Simulation summary

transition-state theory on rev-vdW-DF2//r²SCAN+rVV10 gives the reaction Hf(NMe2)4 → Hf(NMe2)3* + NMe2* (Hf(NMe2)4 = tetrakis(dimethylamido)hafnium) at a full inhibitor layer of 3-hexyne (bound by hexyne → C6H9* + ½ H2; 3.4 per nm²) on bare Co(0001) (1.47 nm² cell, gas at 10 Pa) (remark: not checked against measurements; from a constrained structure, not a true saddle; the final products' energy is unknown; with estimated vibrations) a log10 of the net rate per site in s⁻¹, ignoring competing reactions (150 °C) of -42.1, a log10 of the net rate per site in s⁻¹, ignoring competing reactions (250 °C) of -35.1 and a log10 of the net rate per site in s⁻¹, ignoring competing reactions (350 °C) of -30.3.